Simulation summary

Calculations on RbAg(OH)<sub>4</sub> [C2/m, no. 12] with r2SCAN+rVV10 yield a theoretical density of 3.79 g/cm3, a decomposition energy (negative if stable) of 12 meV atom⁻¹ and an atomisation energy per atom of 3.47 eV/atom.
Calculations on Li<sub>7</sub>BiSe<sub>2</sub> [P6<sub>3</sub>/mmc, no. 194] with r²SCAN yield an E<sub>form</sub> of -1.1 eV/atom.
Calculations on ordered CoSb<sub>1.5</sub>As<sub>1.5</sub> [R-3, no. 148] with r2SCAN+rVV10 yield a mean atomic volume of 20 Å³/atom.
With r²SCAN, we obtain for TaPt<sub>9</sub>Sn<sub>2</sub> [P6<sub>3</sub>/mmc, no. 194] a mean atomic volume of 16 Å³/atom.